Q: What does HSE06 hybrid DFT give for a N substitutional on O in paralaurionite (PbOHCl)?
A: The transition level above valence band (+2/+1) is 1.01 eV, the transition level below conduction band (+2/+1) is 2.78 eV, the transition level above valence band (+1/-1) is 1.30 eV and the transition level below conduction band (+1/-1) is 2.48 eV.

Q: What does r2SCAN with HSE06 band edges give for Sc vacancy in ScGa3N4 (space group Cm) (remark: further charges may be stable)?
A: The transition level above valence band (+3/+2) is 1.17 eV, the transition level below conduction band (+3/+2) is 2.22 eV, the transition level above valence band (+2/+1) is 1.31 eV, the transition level below conduction band (+2/+1) is 2.08 eV, the transition level above valence band (+1/0) is 1.40 eV and the transition level below conduction band (+1/0) is 1.98 eV.

Q: What does r2SCAN with HSE06 band edges give for a Li substitutional on Zn in ZnBaP2O7 (space group P-1, #2) (remark: further charges may be stable)?
A: The transition level above valence band (0/-1) is 1.71 eV and the transition level below conduction band (0/-1) is 4.80 eV.

Q: What does r2SCAN with HSE06 band edges give for a N substitutional on O in ScKO2 (space group R-3m, #166)?
A: The transition level above valence band (+3/+2) is 0.41 eV, the transition level below conduction band (+3/+2) is 4.95 eV, the transition level above valence band (+2/+1) is 1.02 eV, the transition level below conduction band (+2/+1) is 4.35 eV, the transition level above valence band (+1/0) is 1.31 eV and the transition level below conduction band (+1/0) is 4.05 eV.